crystal & method & remark & 0 K bond dissociation energy [eV] \\
\hline
SO₂H₂ → S(O)H₂ + O (gas phase) & B2GP-PLYP-D3(BJ)//ωB97X-D3(BJ) & not checked against measurements & 4.29 \\